Simulation summary

BaFe2SnO6 [R3] by SevenNet-0 (machine-learned potential) → GH 48.22 GPa, aggregate Young's modulus Y (VRH) 127.3 GPa, C11 213.9 GPa, C12 87.43 GPa, C13 68.48 GPa, C33 188.2 GPa
GaInAsN [R3m] by PET-MAD-S 1.6 (machine-learned potential) → GH 22.51 GPa, aggregate Young's modulus Y (VRH) 61.61 GPa, C11 88.59 GPa, C12 58.10 GPa, C13 68.33 GPa, C33 180.2 GPa
TiTaO4 [R-3m] by CHGNet 0.3.0 (machine-learned potential) → GH 80.25 GPa, aggregate Young's modulus Y (VRH) 217.8 GPa, C11 351.4 GPa, C12 167.3 GPa, C13 227.8 GPa, C33 350.8 GPa
A15 Mo3Ge by PET-OMat-S (machine-learned potential) → GH 112.7 GPa, aggregate Young's modulus Y (VRH) 290.1 GPa, C11 385.9 GPa, C12 147.4 GPa, C44 108.5 GPa, Poisson's ratio νH in the Hill approximation 0.287
vacancy-ordered double perovskite Cs2HfI6 by MACE-MPA-0 (machine-learned potential) → GH 3.19 GPa, aggregate Young's modulus Y (VRH) 8.19 GPa, C11 8.84 GPa, C12 5.06 GPa, C44 4.53 GPa, Poisson's ratio νH in the Hill approximation 0.284
InAlP2 [P-4m2] by MACE-MPA-0 (machine-learned potential) → GH 39.61 GPa, aggregate Young's modulus Y (VRH) 103.1 GPa, C11 151.2 GPa, C12 40.15 GPa, C13 69.75 GPa, C33 120.2 GPa
Pb2ZrTiO6 [P4/mmm], started as P4/mmm by MACE-MPA-0 (machine-learned potential) → GH 78.98 GPa, aggregate Young's modulus Y (VRH) 204.6 GPa, C11 272.3 GPa, C12 122.6 GPa, C13 105.8 GPa, C33 283.2 GPa [experimental value: PbZr0.5Ti0.5O3 (alloy): shear modulus 30 GPa (ceramic, sample possibly porous)]
HgZn3Te4 [P3m1] by PET-OMAD-S (machine-learned potential) → GH 18.46 GPa, aggregate Young's modulus Y (VRH) 48.80 GPa, C11 69.75 GPa, C12 36.39 GPa, C13 27.29 GPa, C33 90.31 GPa